First-principles data

HSE06 predicts that the Mn–vacancy complex (Mn_Ga–V_N) in wurtzite GaN (charge 0, spin 5/2, about Cs symmetry, nucleus: Ga with 4 N at 1.92 to 1.96 Å, 3.18 Å from the atom with the most spin, mean of 2 alike) has a nuclear quadrupole coupling constant (NQCC) of gallium-69 of -7.11 MHz, a nuclear quadrupole coupling asymmetry η of 0.54, a net spin within the atom's Voronoi cell of 0.007 electrons, a s contribution to the site's PAW-sphere spin magnetisation of 0.002 electrons, a PAW-sphere p spin population of the atom of 0.002 electrons and a d contribution to the site's PAW-sphere spin magnetisation of 0.002 electrons.
DD-PBE0 on HSE06 geometries gives vanadium at the Ga position in monoclinic Ga2O3 (charge +1, spin 1/2, on the Ga site with 6 O at a mean 2.00 Å, about Cs symmetry, nucleus: Ga with 6 O at 1.92 to 2.15 Å, 3.15 Å from the atom with the most spin, mean of 2 alike) a nuclear quadrupole coupling constant (NQCC) of gallium-69 of 12.5 MHz and a net spin within the atom's Voronoi cell of 0.000 electrons.